wurtzite AlN (space group P63mc), Cr on Al's site, charge 0, spin 3/2, about Cs symmetry, nucleus: Al with 4 N at 1.89 to 1.90 Å, 3.11 Å from the atom with the most spin, mean of 2 alike | hybrid DFT (HSE06) (remark: the isotropic part lacks core polarization) | a_iso(²⁷Al): 6.00 MHz | b(²⁷Al) = (A∥ − A_iso)/2: 0.76 MHz